compound; symmetry; method; result
InTaS2; P63/mmc; r2SCAN; "field gradient Vzz (In) 6.09 ×10²¹ V/m²; field gradient's asymmetry (In) 0.00; quadrupole coupling size (In) 114 MHz; highest NQR line (In) 19.0 MHz; field gradient Vzz (Ta) -10.5 ×10²¹ V/m²; field gradient's asymmetry (Ta) 0.00"
Sc5ZrAl6; Immm; r2SCAN; "unscreened plasma energy of free electrons 2.87 eV; least unscreened plasma energy over polarisations 2.51 eV; lowest plasmon 14.86 eV; plasmonic quality −ε1/ε2 at 633 nm 0.00; sunlight absorbed by an opaque piece 43 %; daylight through a 10 nm film 17 %"